Calculated properties

Within MN12-SX, ZrAl4GeS10 (Amm2) (+1% (100) biaxial strain, out-of-plane dimension fixed) is found to have a calculated E_gap of 1.23 eV.

Pd5Hf3 (P4/mmm) was studied in PBEsol, where its DOS within ~0.2 eV of EF equals 0.489 states/eV per atom, its G_VRH equals 56.93 GPa, its VRH-averaged elastic modulus E equals 154.4 GPa, its elastic stiffness coefficient c11 equals 223.6 GPa, its elastic stiffness coefficient c12 equals 179.1 GPa and its elastic stiffness coefficient c13 equals 128.2 GPa.